{"formula": "C12H17FN2O3", "sg": "P-1, No. 2", "xc": "r2SCAN+rVV10", "principal EFG component Vzz at the F site [×10²¹ V/m²]": 28.8, "η of the EFG at F": 0.15}
{"formula": "C12H14N2O2S", "sg": "P21, No. 4", "xc": "r2SCAN+rVV10", "electron effective mass along b [m_0]": 0.85, "effective electron mass in the a direction [m_0]": 9.5}
{"formula": "LaSc4Au5", "sg": "P4/mmm", "xc": "r2SCAN meta-GGA", "density of states at the Fermi energy [per eV per atom]": 0.60}
{"formula": "Ca2MnPt3Si4", "sg": "P-4m2, No. 115", "xc": "r2SCAN meta-GGA", "magnitude of the Mn quadrupole coupling constant [MHz]": 10.1, "highest Mn NQR frequency [MHz]": 3.01}
{"formula": "Ca4Ir3", "sg": "C2/c, No. 15", "xc": "r2SCAN meta-GGA", "atomic volume [Å3/atom]": 24.9}
{"formula": "NbPd3Se4", "sg": "P-43m", "xc": "r2SCAN+rVV10", "enthalpy of formation [eV/atom]": -0.46}
{"formula": "Hf3NbC2N2", "sg": "R-3m", "xc": "r2SCAN meta-GGA", "unscreened free-electron (Drude) plasma energy [eV]": 6.30, "lowest unscreened intraband plasma energy over electric-field directions [eV]": 5.33, "lowest plasmon energy ħω_pl [eV]": 2.48, "spectral width of the transmission window above the plasmon [eV]": 0.00, "−ε′/ε″ (633 nm)": 2.5, "solar absorptance of an opaque sample [%]": 31}
{"formula": "Ca2Ru2Al", "sg": "Immm, No. 71", "xc": "r2SCAN meta-GGA", "magnitude of the Ru quadrupole coupling constant [MHz]": 109, "highest Ru NQR frequency [MHz]": 32.4, "principal EFG component Vzz at the Al site [×10²¹ V/m²]": 4.14, "η of the EFG at Al": 0.59, "magnitude of the Al quadrupole coupling constant [MHz]": 14.7, "highest Al NQR frequency [MHz]": 4.15}